Calculated properties

- a-InGaZnO4 (low density, 4.75 g/cc), In atom (neighbours O at 2.09, 2.14 and 2.31 Å; nearest metal Ga at 3.15 Å; 3.17 Å from the defect) with the most spin in its sphere at an O vacancy holding one H (charge 0; as H on metal; the missing O was bonded to 2 In and 1 Ga; nearest metals Ga at 1.6 Å, In at 2.3 Å, In at 3.2 Å, Ga at 3.3 Å and In at 3.6 Å): r²SCAN (remark: a learned potential made the glass; this form is never the stable one in HSE06) s-projected atomic spin population (PAW sphere) 0.241 electrons, p component of the local spin magnetization in the PAW sphere 0.065 electrons, d-projected spin population within the atomic PAW sphere 0.002 electrons
- a-In–Ga–Zn–O with cation ratio In:Ga:Zn = 1:3:6, In atom (neighbours O at 2.05, 2.09, 2.14, 2.18 and 2.20 Å; nearest metal Zn at 2.92 Å; 5.15 Å from the defect) at an O vacancy (charge +1; the missing O was bonded to 1 In, 2 Ga and 1 Zn; nearest metals Ga at 1.7 Å, Zn at 2.2 Å, In at 2.6 Å, Ga at 2.8 Å and Ga at 3.1 Å): HSE06 on r2SCAN geometries (remark: a learned potential made the glass; this form is never the stable one in HSE06) s-projected atomic spin population (PAW sphere) 0.002 electrons, p component of the local spin magnetization in the PAW sphere 0.001 electrons, d-projected spin population within the atomic PAW sphere 0.001 electrons
- Ga2O3 (amorphous), Ga atom (neighbours O at 1.82, 1.84, 1.89 and 1.91 Å; H at 1.79 Å; nearest metal Ga at 3.05 Å; 1.79 Å from the defect) at interstitial H (charge 0; as H on metal; nearest metals Ga at 1.8 Å, Ga at 2.5 Å, Ga at 2.5 Å, Ga at 2.8 Å and Ga at 3.0 Å): r²SCAN (remark: a learned potential made the glass; this form is never the stable one in HSE06) s-projected atomic spin population (PAW sphere) -0.009 electrons, p component of the local spin magnetization in the PAW sphere 0.000 electrons, d-projected spin population within the atomic PAW sphere 0.026 electrons
- amorphous In-Ga-Zn oxide (In:Ga:Zn = 1:3:2), In atom (neighbours O at 2.10, 2.12, 2.15, 2.17, 2.25 and 2.32 Å; nearest metal Ga at 2.91 Å; 5.04 Å from the defect) at an O vacancy (charge +1; the missing O was bonded to 1 In, 1 Ga and 1 Zn; nearest metals Zn at 1.7 Å, Ga at 1.9 Å, In at 2.6 Å, Ga at 3.0 Å and Ga at 3.0 Å): LAK on r2SCAN geometries (remark: a learned potential made the glass; this form is never the stable one in HSE06) s-projected atomic spin population (PAW sphere) 0.002 electrons, p component of the local spin magnetization in the PAW sphere 0.002 electrons, d-projected spin population within the atomic PAW sphere 0.001 electrons
- a-In–Ga–Zn–O with cation ratio In:Ga:Zn = 2:3:1, In atom (neighbours O at 2.10, 2.13, 2.15, 2.20 and 2.33 Å; nearest metal Ga at 3.14 Å; 2.56 Å from the defect) at an O vacancy (charge +1; the missing O was bonded to 2 In and 1 Ga; nearest metals Ga at 1.6 Å, In at 2.5 Å, In at 2.6 Å, Zn at 2.9 Å and Ga at 2.9 Å): LAK on r2SCAN geometries (remark: a learned potential made the glass; this form is never the stable one in HSE06) s-projected atomic spin population (PAW sphere) 0.018 electrons, p component of the local spin magnetization in the PAW sphere 0.020 electrons, d-projected spin population within the atomic PAW sphere 0.010 electrons
- amorphous In-Ga-Zn oxide (In:Ga:Zn = 3:2:1), In atom (neighbours O at 2.08, 2.16, 2.20, 2.25, 2.26 and 2.30 Å; nearest metal In at 3.09 Å; 4.39 Å from the defect) at an O vacancy holding two H (charge +1; as H2; the missing O was bonded to 2 In, 1 Ga and 1 Zn; nearest metals Ga at 2.0 Å, Zn at 2.6 Å, In at 2.8 Å, In at 3.1 Å and In at 3.6 Å): HSE06 on r2SCAN geometries (remark: a learned potential made the glass; it may ionize in a larger cell; this form is never the stable one in HSE06) s-projected atomic spin population (PAW sphere) 0.002 electrons, p component of the local spin magnetization in the PAW sphere 0.001 electrons, d-projected spin population within the atomic PAW sphere 0.001 electrons
- amorphous In-Ga-Zn oxide (In:Ga:Zn = 3:1:2), In atom (neighbours O at 2.07, 2.10, 2.14 and 2.22 Å; nearest metal Zn at 3.23 Å; 2.11 Å from the defect) at an O vacancy (charge +1; the missing O was bonded to 2 In and 1 Ga; nearest metals Ga at 1.7 Å, In at 2.1 Å, In at 2.4 Å, Ga at 3.4 Å and Zn at 3.5 Å): HSE06 on r2SCAN geometries (remark: a learned potential made the glass; this form is never the stable one in HSE06) s-projected atomic spin population (PAW sphere) 0.033 electrons, p component of the local spin magnetization in the PAW sphere 0.021 electrons, d-projected spin population within the atomic PAW sphere 0.006 electrons
- amorphous Ga-Zn-O with Ga:Zn = 2:1, Zn atom (neighbours O at 1.91, 1.95, 2.05 and 2.07 Å; nearest metal Ga at 3.08 Å; 4.02 Å from the defect) at interstitial H (charge 0; as H on metal; nearest metals Zn at 1.7 Å, Zn at 2.8 Å, Ga at 3.2 Å, Ga at 3.3 Å and Ga at 3.4 Å): LAK on r2SCAN geometries (remark: a learned potential made the glass; this form is never the stable one in HSE06) s-projected atomic spin population (PAW sphere) 0.000 electrons, p component of the local spin magnetization in the PAW sphere 0.001 electrons, d-projected spin population within the atomic PAW sphere 0.008 electrons
- a-In–Ga–Zn–O with cation ratio In:Ga:Zn = 5:1:6, In atom (neighbours O at 2.03, 2.04, 2.14, 2.26 and 2.33 Å; nearest metal Zn at 2.93 Å; 2.46 Å from the defect) at an O vacancy holding one H (charge 0; as H on metal; the missing O was bonded to 3 In and 1 Zn; nearest metals Zn at 1.9 Å, In at 2.5 Å, Zn at 2.6 Å, In at 2.6 Å and In at 2.8 Å): LAK on r2SCAN geometries (remark: a learned potential made the glass; the structure isn't a minimum in HSE06; it may ionize in a larger cell; this form is never the stable one in HSE06) s-projected atomic spin population (PAW sphere) 0.007 electrons, p component of the local spin magnetization in the PAW sphere 0.003 electrons, d-projected spin population within the atomic PAW sphere 0.000 electrons
- amorphous In-Ga oxide (In:Ga = 3:1), In atom (neighbours O at 2.10, 2.12, 2.13 and 2.20 Å; nearest metal Ga at 3.13 Å; 2.39 Å from the defect) at an O vacancy (charge +1; the missing O was bonded to 2 In and 1 Ga; nearest metals Ga at 2.0 Å, In at 2.3 Å, In at 2.4 Å, Ga at 2.9 Å and In at 3.5 Å): HSE06 on r2SCAN geometries (remark: a learned potential made the glass; it may ionize in a larger cell; this form is never the stable one in HSE06) s-projected atomic spin population (PAW sphere) 0.019 electrons, p component of the local spin magnetization in the PAW sphere 0.007 electrons, d-projected spin population within the atomic PAW sphere 0.003 electrons
- amorphous In-Ga-Zn oxide (In:Ga:Zn = 5:1:3), In atom (neighbours O at 2.06, 2.11, 2.13, 2.14 and 2.33 Å; nearest metal In at 3.16 Å; 5.13 Å from the defect) at an O vacancy (charge +1; the missing O was bonded to 1 Ga and 2 Zn; nearest metals Ga at 1.8 Å, Zn at 2.0 Å, Zn at 2.2 Å, In at 2.9 Å and Ga at 3.4 Å): r²SCAN (remark: a learned potential made the glass; this form is never the stable one in HSE06) s-projected atomic spin population (PAW sphere) 0.002 electrons, p component of the local spin magnetization in the PAW sphere 0.001 electrons, d-projected spin population within the atomic PAW sphere 0.001 electrons
- amorphous In-Ga-O with In:Ga = 1:2, O atom (neighbours Ga at 1.86 Å (which has 4 O), Ga at 1.86 Å (3 O), Ga at 1.95 Å (5 O); 2.84 Å from the defect) at an O vacancy (charge +1; the missing O was bonded to 3 Ga; nearest metals Ga at 1.9 Å, Ga at 2.0 Å, Ga at 2.5 Å, In at 3.2 Å and Ga at 3.3 Å): r²SCAN (remark: a learned potential made the glass; it may ionize in a larger cell; this form is never the stable one in HSE06) s-projected atomic spin population (PAW sphere) 0.007 electrons, p component of the local spin magnetization in the PAW sphere 0.034 electrons
- amorphous Ga-Zn-O with Ga:Zn = 5:1, Ga atom (neighbours O at 1.85, 1.87 and 1.87 Å; H at 1.61 Å; nearest metal Ga at 2.79 Å; 1.61 Å from the defect) at an O vacancy holding one H (charge 0; as H on metal; the missing O was bonded to 2 Ga and 1 Zn; nearest metals Ga at 1.6 Å, Ga at 1.8 Å, Zn at 2.2 Å, Ga at 2.9 Å and Ga at 3.1 Å): LAK on r2SCAN geometries (remark: a learned potential made the glass; it may ionize in a larger cell; this form is never the stable one in HSE06) s-projected atomic spin population (PAW sphere) -0.012 electrons, p component of the local spin magnetization in the PAW sphere 0.003 electrons, d-projected spin population within the atomic PAW sphere 0.020 electrons
- amorphous In-Zn-O with In:Zn = 1:1, In atom (neighbours O at 2.15, 2.16, 2.20, 2.25, 2.25 and 2.27 Å; nearest metal Zn at 3.02 Å; 3.97 Å from the defect) at interstitial H (charge 0; as H on metal; nearest metals Zn at 1.6 Å, Zn at 1.9 Å, In at 2.4 Å, Zn at 3.1 Å and Zn at 3.2 Å): HSE06 on r2SCAN geometries (remark: a learned potential made the glass; the structure isn't a minimum in HSE06; this form is never the stable one in HSE06) s-projected atomic spin population (PAW sphere) -0.002 electrons, p component of the local spin magnetization in the PAW sphere -0.001 electrons, d-projected spin population within the atomic PAW sphere 0.001 electrons
- a-In–Ga–Zn–O with cation ratio In:Ga:Zn = 10:1:1, O atom (neighbours In at 2.05 Å (which has 3 O), In at 2.08 Å (6 O), In at 2.15 Å (5 O); 4.97 Å from the defect) at an O vacancy holding one H (charge 0; as H on metal; the missing O was bonded to 3 In; nearest metals In at 2.1 Å, In at 2.1 Å, In at 3.1 Å, In at 3.7 Å and Ga at 3.7 Å): HSE06 on r2SCAN geometries (remark: a learned potential made the glass; it may ionize in a larger cell; this form is never the stable one in HSE06) s-projected atomic spin population (PAW sphere) 0.008 electrons, p component of the local spin magnetization in the PAW sphere 0.037 electrons
- amorphous In-Zn oxide (In:Zn = 2:1), In atom (neighbours O at 2.08, 2.09 and 2.10 Å; nearest metal Zn at 3.19 Å; 1.75 Å from the defect) with the most spin in its sphere at an O vacancy (charge +1; the missing O was bonded to 4 In; nearest metals In at 1.7 Å, In at 2.4 Å, In at 2.5 Å, In at 2.8 Å and Zn at 3.6 Å): HSE06 on r2SCAN geometries (remark: a learned potential made the glass; it may ionize in a larger cell; this form is never the stable one in HSE06) s-projected atomic spin population (PAW sphere) 0.138 electrons, p component of the local spin magnetization in the PAW sphere 0.079 electrons, d-projected spin population within the atomic PAW sphere 0.004 electrons